Compound & Symmetry & Case & Functional & Remark & Substitution energy E$_{sub}$ [eV] \\
\hline
D011 NiAl$_{3}$ & - & platinum-for-nickel substitution, on 1 of 8 sublattice sites & PBEsol & - & -0.9 \\
RbAuC$_{2}$ & P4/mmm & barium-for-rubidium substitution, on 1 of 8 sublattice sites & r2SCAN & - & -1.0 \\
MoCo$_{3}$Si$_{5}$ & I$\bar{4}$m2 & nickel-for-cobalt substitution (next to 8 Si), on 1 of 12 sublattice sites & r2SCAN & - & -0.2 \\
Y2CS & P63/mmc & As substituting for C, 1 in 8 & GAM & doubtful: it includes the strain energy of another functional's geometry & -1.4 \\
TiIrCoAl & F$\bar{4}$3m & nickel-for-iridium substitution, on 1 of 8 sublattice sites & PBEsol & - & 0.9 \\
ordered Hf$_{0.75}$Zr$_{0.25}$Fe & P4/mmm & osmium-for-iron substitution (next to 4 Hf and 4 Zr), on 1 of 16 sublattice sites & HSE06 & doubtful: it includes the strain energy of another functional's geometry & -1.8 \\
CaRhAl$_{5}$ & P4/mmm & lanthanum-for-calcium substitution, on 1 of 4 sublattice sites & rVV10+SOC & doubtful: it includes the strain energy of another functional's geometry & -0.5 \\
Hf$_{2}$ZrSnSe$_{8}$ & P2/m & antimony-for-selenium substitution (site 3 of 4), on 1 of 16 sublattice sites & MS0 & doubtful: it includes the strain energy of another functional's geometry & 1.7 \\